First-principles data

C (carbon) [Fd-3m], N at a substitutional site complexed with a single vacancy, charge 0, spin 1/2, about Cs symmetry, nucleus: C with 3 C at 1.49 to 1.51 Å, with the most spin, mean of 2 alike; PBEsol on HSE06 geometries (remark: may be spin-contaminated); isotropic ¹³C hyperfine coupling constant: 160 MHz; anisotropic ¹³C HFC A_aniso (A∥ = A_iso + 2A_aniso): 51.4 MHz; site spin magnetisation (Voronoi-cell integration): 0.481 electrons
3C-carborundum, substitutional Pt impurity at the Si site, 3C polytype, charge -1, spin 3/2, about Td symmetry, nucleus: C with 4 Si at 1.89 Å, 5.66 Å from the atom with the most spin, mean of 12 alike; r2SCAN on HSE06 geometries (remark: in a test radical the isotropic part was over 25% off the all-electron value); isotropic ¹³C hyperfine coupling constant: 0.67 MHz; anisotropic ¹³C HFC A_aniso (A∥ = A_iso + 2A_aniso): 0.11 MHz